First-principles data

r²SCAN with a full core hole gives an O atom (of a hydroxyl; neighbours Zn at 1.97 Å (which has 4 O), Ga at 2.21 Å (5 O), In at 2.25 Å (6 O); H at 0.968 Å; 0.97 Å from the defect) at interstitial H (charge +1; as a hydroxyl; nearest metals Zn at 2.5 Å, Ga at 2.7 Å, In at 2.8 Å, Zn at 2.9 Å and Zn at 3.0 Å) in underdense amorphous InGaZnO4 of density 5.53 g/cm³ (broadened by 1 eV, energy scale aligned to the experimental peak of ZnO) (remark: such values missed their lab check; a learned potential made the glass) an O K-edge absorption onset at a cross section of 0.25 Mb of 533.43 eV, an O K-edge absorption centroid position in the 528–548 eV window of 539.42 eV, a photon energy of the 1st of 3 absorption maxima at the oxygen K edge of 535.9 eV, an O K-edge XAS peak position (peak 2 of 3) of 539.4 eV and a hν at O K-edge XAS peak 3 of 3 of 541.7 eV.